Computed values

Crystal & Space group & Method & E_form [eV atom⁻¹] \\
\hline
WTa3C3 & R-3m & r2SCAN & -0.5 \\